Calculated properties

β-Ga2O3 (space group C2/m, No. 12), Be_Ga–Li_Ga pair, charge 0, spin 1/2, on the Ga site with 4 O at a mean 1.84 Å and the Ga site with 4 O at a mean 1.84 Å, about C1 symmetry, nucleus: Ga with 6 O at 1.94 to 2.08 Å, 1.96 Å from the atom with the most spin by DD-PBE0 on HSE06 geometries (remark: the isotropic part lacks core polarization) => ⁶⁹Ga isotropic hyperfine coupling -59.7 MHz, axial hyperfine coupling constant b of ⁶⁹Ga (with A∥ = a + 2b) 0.53 MHz
a 4-atom Mg cluster on Co(0001), lowest flat-lying form by RPBE => smallest Mg-Mg separation within the cluster 3.11 Å, shortest distance to a surface Co atom 2.53 Å, total Bader charge of the cluster 3.47 e, net spin magnetisation of the cluster by Hirshfeld partitioning 0.0 μ_B, adhesion energy relative to the free cluster frozen in its supported geometry (positive = bound) 5.91 eV
pristine β-Si3N4(0001), Ga atom (in C2H5Ga; bonded to C, and to 3 N of the surface) of reacted GaEt3 (split into C2H5Ga (on N) and 2 × C2H5 (on Si)), at a coverage of 0.67/nm² by r²SCAN ΔSCF on r²SCAN+rVV10 geometries (remark: not checked against measurements; the surface is metastable, as it has a lower form; other products may be lower) => gallium 2p3/2 core-level binding-energy shift relative to gas-phase TEG Ga bonded to 3 C 0.20 eV, initial-state part of the Ga 2p3/2 shift (relative to Ga bonded to 3 C in gaseous GaEt3) 1.48 eV, final-state (screening) part of the Ga 2p3/2 shift (relative to Ga bonded to 3 C in gaseous GaEt3) -1.28 eV
the gas-phase dissociative electron attachment e⁻ + PGMEA → CH3OCH2CH(CH3)OCO + CH3⁻, parent molecule: 1-methoxy-2-propyl acetate by CCSD(T)//ωB97X-D3(BJ) (remark: not checked against measurements) => 0 K thermochemical threshold energy 3.94 eV
single tungsten adatom on Ru(0001) whose surface layer is a quarter Zr by transition-state theory on RPBE with r²SCAN+rVV10's prefactor (remark: not checked against measurements; the added element's arrangement is assumed) => jump rate per path along the easiest diffusion direction at 25 °C 6.6e-27 s⁻¹, jump rate per path along the easiest diffusion direction at 100 °C 4.1e-19 s⁻¹, jump rate per path along the easiest diffusion direction at 250 °C 3.1e-10 s⁻¹, jump rate per path along the easiest diffusion direction at 400 °C 2.6e-05 s⁻¹
α-GaN, Sn_Ga–F_i pair, energetically preferred configuration in each charge state by HSE (remark: not checked against measurements) => trap level Et − Ev (+/0) 0.20 eV, shift per unit pressure of the (+1/0) defect level measured from the valence band edge, ET − EV -21 meV/GPa, pressure coefficient of the energy separation from the (+1/0) level up to the CBM 59 meV/GPa
a-InGaO (In:Ga = 1:5), Ga atom (bonded to 4 O; 2.50 Å from the defect) at an O vacancy with one H 2.2 Å away (charge -1; as H on metal; the missing O was bonded to 3 Ga; the metals nearest to the vacant site are Ga at 1.5 Å, Ga at 1.6 Å, Ga at 2.2 Å, In at 3.2 Å and Ga at 3.4 Å) by r²SCAN (remark: not checked against measurements; a learned potential made the glass; metals trap two of the electrons, and in HSE06 such forms are almost never as stable as charge +1; without the cell's charged background, about 0.2 eV higher per unit of positive charge; with the core hole its sign may differ) => initial-state gallium 1s core-electron binding energy minus its mean value in the film without defects -0.13 eV, ΔEB(Ga 1s, initial state) with respect to the same site in the defect-free cell -0.09 eV
the aqueous oxidation of the Ga-P bond of Ga(OH)2(H2O)-PH2 (a cluster model of GaP) by H2O2, 3 further explicit waters, etchant at 1 mol/L, multistep oxidation by r²SCAN-D4/SMD//B3LYP-D4 (remark: this method missed its lab check; includes the metal's uptake of water; the metal may hold too few waters) => ΔG‡(TS1) relative to separated reactants (Ga–O formation + 2 H transfers, 25 °C) 13.6 kJ mol⁻¹, Gibbs energy change at 25 °C from the separated reactants to the first intermediate (bond uncleaved, metal bearing a new group other than water) -9.5 kJ mol⁻¹, G_rel of the 2nd TS (H transfer, 25 °C, reference: reactants at infinite separation) 43.5 kJ mol⁻¹, G_rel of intermediate 2 after coordination of a new non-water ligand to the metal and before bond cleavage (25 °C, reference: separated reactants) 7.4 kJ mol⁻¹, ΔG of TS3 relative to separated reactants (P–O formation, Ga–P and O–O scission, H transfer, 25 °C) 37.8 kJ mol⁻¹
stibnite S3Sb2, Pt_i by r²SCAN+rVV10 with HSE06 band edges (remark: a lower state may be missing) => 0–0 transition energy for electron capture starting from charge state +4 1.03 eV
amorphous oxide with a metal composition of In:Ga:Zn = 2:3:1, Ga atom (with a share of the trapped electrons; neighbours O at 1.85, 1.85 and 1.94 Å; nearest metal In at 2.70 Å; 1.68 Å from the defect) at an O vacancy with one H 2.5 Å away (charge -1; as H on metal; the missing O was bonded to 2 In, 1 Ga and 1 Zn; the metals nearest to the vacant site are In at 1.6 Å, Ga at 1.7 Å, Zn at 2.3 Å, In at 2.6 Å and In at 3.5 Å) by r²SCAN ΔSCF (remark: not checked against measurements; a learned potential made the glass; metals trap two of the electrons, and in HSE06 such forms are almost never as stable as charge +1; without the cell's charged background, about 0.2 eV higher per unit of positive charge) => Ga 2p core-level binding energy shift relative to the Ga average in the defect-free film -0.84 eV
cubic AsB (space group F-43m, No. 216), relaxed [111] tensile loading at a fixed hydrostatic pressure of −2 GPa, stress and strain measured from equilibrium at that pressure by r²SCAN => B-As bond length (most elongated bond of this type) under a tensile strain of 0% 2.083 Å, B-As bond length (most elongated bond of this type) under a tensile strain of 1% 2.099 Å, B-As bond length (most elongated bond of this type) under a tensile strain of 2.5% 2.126 Å, B-As bond length (most elongated bond of this type) under a tensile strain of 5% 2.174 Å, B-As bond length (most elongated bond of this type) under a tensile strain of 7.5% 2.229 Å, B-As bond length (most elongated bond of this type) under a tensile strain of 10% 2.290 Å
reactant complex of the gas-phase abstraction Rh(EtCp)(CO)2 + CH3 → Rh(cyclo[C(CH2CH2)CHCHCHCH])(CO)2 + CH4, in the doublet electronic state by r²SCAN-D4//ωB97X-D3(BJ) (remark: not checked against measurements) => enthalpy relative to the separated reactants at 298 K -2.9 kJ mol⁻¹
amorphous Ga-Zn oxide (Ga:Zn = 2:1), O atom (neighbours Ga at 1.89 Å (which has 4 O), Ga at 1.92 Å (4 O), Ga at 1.94 Å (4 O); 2.19 Å from the defect) at an O vacancy (charge +2; the missing O was bonded to 3 Ga; nearest metals Ga at 1.7 Å, Ga at 1.9 Å, Ga at 2.5 Å, Ga at 3.3 Å and Zn at 3.3 Å) by LAK on r²SCAN geometries (remark: such values missed their lab check; a learned potential made the glass; includes a lasting rearrangement of the glass) => NQCC C_Q for ¹⁷O 5.84 MHz, electric field gradient asymmetry parameter 0.38
unsupported (001) nanosheet comprising 8 cationic layers of orthorhombic Pca21-ZrO2, polar c axis, 2 H2O adsorbed on each surface per 27 Å² cell, surfaces labeled by the as-cut polarization by r²SCAN+rVV10 (remark: not checked against measurements; the film left that phase as it relaxed, and what it became depends on the search; sensitive to the arrangement of H) => vacuum level on the side the polarization points toward minus that on the opposite side 0.00 eV
cubic AsGa (space group F-43m, No. 216), Ga substituting for As at the Ga core of a pure-edge Lomer dislocation, Burgers vector 1/2⟨110⟩, line along ⟨110⟩, glide plane (001), core structure: 5/7 ring, one defect per 16.0 Å of line by dielectric-dependent r²SCAN hybrid on r²SCAN geometries (remark: the same calculation in r2SCAN missed its lab check in Si; may be much too strong, as the cell's other dislocations add to the shear; the crystal between the cell's cores is strongly sheared) => dislocation binding energy (positive = attractive), EF at 47% of the gap above the VBM, charge 0 at the core and -1 in the bulk 0.72 eV
a-InGaZnO4 (cooling rate 3 K/ps), O atom (neighbours Ga at 2.00 Å (which has 5 O), Zn at 2.10 Å (4 O), In at 2.14 Å (5 O), In at 2.43 Å (6 O); 1.91 Å from the defect) at an O vacancy (charge +2; the missing O was bonded to 2 In and 2 Ga; nearest metals Ga at 2.0 Å, Ga at 2.3 Å, In at 2.5 Å, In at 2.5 Å and Ga at 3.0 Å) by r²SCAN with half a core hole (remark: such values missed their lab check; a learned potential made the glass) => defect-induced shift of the same atom's O K-edge onset 0.04 eV, O K-edge XAS centroid shift vs. the same atom in the defect-free structure -0.12 eV